{"formula": "Al2 Au2 Mg2 Sr1", "sg": "R-3m", "xc": "PBEsol", "volume per atom [Å3/atom]": 22.0}